{"formula": "tetragonal Al2CdSb4Sn", "sg": "I-4, No. 82", "case": "temperature: 300", "xc": "r2SCAN", "r2SCAN-BTE phonon thermal conductivity at 300 K, maximised over all directions [W/m-K]": 11.31, "κL (avg., isotopically pure, 300 K, r2SCAN-BTE) [W/m-K]": 11.07, "four-phonon scattering rate of heat-carrying phonons normalized to their total rate at 300 K (Boltzmann equation, r2SCAN functional) [%]": 13.5, "phonon mean free path at 50% cumulative lattice thermal conductivity at 300 K (BTE, r2SCAN) [nm]": 407.8, "lattice thermal conductivity κa at 300 K from r2SCAN BTE calculations [W/m-K]": 11.31, "b-axis lattice thermal conductivity at 300 K from the Boltzmann transport equation with r2SCAN [W/m-K]": 11.31}